MgIn (P4/mmm), r2SCAN structure by LAK + Boltzmann transport with a constant mean free path (remark: the same calculation in r2SCAN missed its lab check; the mean Hall coefficient's sign depends on the scattering that is assumed) → ordinary weak-field Hall coefficient at 295 K (negative if electron-like) (field along a) -0.287 ×10⁻¹⁰ m³/C, ordinary weak-field Hall coefficient at 295 K (negative if electron-like) (field along c) -0.081 ×10⁻¹⁰ m³/C, ordinary weak-field Hall coefficient at 295 K (negative if electron-like) (averaged over directions) -0.218 ×10⁻¹⁰ m³/C
Sc₅Sn₃ (P6₃/mcm, no. 193), r2SCAN lattice parameters and atomic positions by LAK + Boltzmann transport with a constant relaxation time (remark: the same calculation in r2SCAN missed its lab check on Hall coefficients for a constant mean free path; a component's sign depends on the scattering that is assumed) → ordinary weak-field Hall coefficient at 295 K (negative if electron-like) (field along a) -7.38 ×10⁻¹⁰ m³/C, ordinary weak-field Hall coefficient at 295 K (negative if electron-like) (field along c) -0.682 ×10⁻¹⁰ m³/C, ordinary weak-field Hall coefficient at 295 K (negative if electron-like) (averaged over directions) -5.15 ×10⁻¹⁰ m³/C
breithauptite (nickel antimonide) (P6₃/mmc, no. 194) by PBEsol + Boltzmann transport with electron-phonon scattering (remark: the same calculation in r2SCAN missed its lab check on Hall coefficients for a constant mean free path; may not be converged) → ordinary weak-field Hall coefficient at 295 K (negative if electron-like) (field along a) 0.050 ×10⁻¹⁰ m³/C, ordinary weak-field Hall coefficient at 295 K (negative if electron-like) (field along c) -1.56 ×10⁻¹⁰ m³/C, ordinary weak-field Hall coefficient at 295 K (negative if electron-like) (averaged over directions) -0.487 ×10⁻¹⁰ m³/C, phonon-limited Hall mobility at 295 K (from the means over directions) 5.7 cm²/(V s)
LaRhGe₃ (I4mm, no. 107), r2SCAN lattice parameters and atomic positions by PBEsol + Boltzmann transport with a constant relaxation time (remark: the same calculation in r2SCAN missed its lab check on Hall coefficients for a constant mean free path) → ordinary weak-field Hall coefficient at 295 K (negative if electron-like) (field along a) 2.60 ×10⁻¹⁰ m³/C, ordinary weak-field Hall coefficient at 295 K (negative if electron-like) (field along c) 5.39 ×10⁻¹⁰ m³/C, ordinary weak-field Hall coefficient at 295 K (negative if electron-like) (averaged over directions) 3.53 ×10⁻¹⁰ m³/C
Pd₃In (Pm-3m, no. 221), r2SCAN lattice parameters and atomic positions by HSE06 + Boltzmann transport with a constant relaxation time (remark: the same calculation in r2SCAN missed its lab check on Hall coefficients for a constant mean free path; the mean Hall coefficient's sign depends on the scattering that is assumed) → ordinary weak-field Hall coefficient at 295 K (negative if electron-like) -2.00 ×10⁻¹⁰ m³/C
ilmenite silver bismuthate, r2SCAN lattice parameters and atomic positions by LAK + Boltzmann transport with a constant mean free path (remark: the same calculation in r2SCAN missed its lab check; its Fermi surface is small, so slight doping could change this greatly) → ordinary weak-field Hall coefficient at 295 K (negative if electron-like) (field along a) -28.2 ×10⁻¹⁰ m³/C, ordinary weak-field Hall coefficient at 295 K (negative if electron-like) (field along c) -155 ×10⁻¹⁰ m³/C, ordinary weak-field Hall coefficient at 295 K (negative if electron-like) (averaged over directions) -70.5 ×10⁻¹⁰ m³/C
CaPb₃ (Pm-3m, no. 221), r2SCAN lattice parameters and atomic positions by r²SCAN with spin–orbit coupling + Boltzmann transport with a constant mean free path (remark: the same calculation in r2SCAN missed its lab check; the lattice has imaginary phonons at 295 K in one or more functionals) → ordinary weak-field Hall coefficient at 295 K (negative if electron-like) -13.4 ×10⁻¹⁰ m³/C
LaPd2Ga2 (P4/nmm), r2SCAN structure by r²SCAN with spin–orbit coupling + Boltzmann transport with a constant mean free path (remark: the same calculation in r2SCAN missed its lab check; a lower, magnetic state may exist; the mean Hall coefficient's sign depends on the scattering that is assumed; so anisotropic that a polycrystal's value can lie far from the mean) → ordinary weak-field Hall coefficient at 295 K (negative if electron-like) (field along a) -1.29 ×10⁻¹⁰ m³/C, ordinary weak-field Hall coefficient at 295 K (negative if electron-like) (field along c) 0.575 ×10⁻¹⁰ m³/C, ordinary weak-field Hall coefficient at 295 K (negative if electron-like) (averaged over directions) -0.667 ×10⁻¹⁰ m³/C
L12 TiPd₃ (Pm-3m, no. 221) by r²SCAN + Boltzmann transport with electron-phonon scattering (remark: this method missed its lab check on Hall coefficients for a constant mean free path; may not be converged) → ordinary weak-field Hall coefficient at 295 K (negative if electron-like) 16.0 ×10⁻¹⁰ m³/C, phonon-limited Hall mobility at 295 K 120 cm²/(V s)
rock-salt yttrium monosulfide, r2SCAN lattice parameters and atomic positions by LAK + Boltzmann transport with a constant mean free path (remark: the same calculation in r2SCAN missed its lab check) → ordinary weak-field Hall coefficient at 295 K (negative if electron-like) -2.10 ×10⁻¹⁰ m³/C
LuAuAl (P-62m, no. 189), r2SCAN lattice parameters and atomic positions by r²SCAN + Boltzmann transport with a constant mean free path (remark: this method missed its lab check; so anisotropic that a polycrystal's value can lie far from the mean) → ordinary weak-field Hall coefficient at 295 K (negative if electron-like) (field along a) 1.81 ×10⁻¹⁰ m³/C, ordinary weak-field Hall coefficient at 295 K (negative if electron-like) (field along c) 9.88 ×10⁻¹⁰ m³/C, ordinary weak-field Hall coefficient at 295 K (negative if electron-like) (averaged over directions) 4.50 ×10⁻¹⁰ m³/C
monoclinic CoGe (C2/m), r2SCAN structure, axes b < c < a by HSE06 + Boltzmann transport with a constant mean free path (remark: the same calculation in r2SCAN missed its lab check; so anisotropic that a polycrystal's value can lie far from the mean) → ordinary weak-field Hall coefficient at 295 K (negative if electron-like) (averaged over directions) 0.270 ×10⁻¹⁰ m³/C